{"compound": "hydroxylated α-Al2O3(0001), with 15.3 bridging OH per nm²", "system": "reaction O-H* + O-Zr(NMe2)3* → (O)2Zr(NMe2)2* + HNMe2 (later ligand exchange; following O-H* + Zr(NMe2)4 → O-Zr(NMe2)3* + HNMe2; the grafted Zr is bonded to one O and two OH of the surface), 1.37 nm² cell", "method": "HSE06-D3(BJ)//r²SCAN+rVV10", "remark": "r2SCAN+rVV10 missed its lab check on barriers; the path ends above the lowest product, and the step's own rise may be far lower", "overall energy barrier including desorption (largest rise from any state to a later one) [eV]": 0.77}